Q: What does DFT-r2SCAN give for Ge4Ir2S5 (No. 36)?
A: The net moment is 0.00 μB per atom.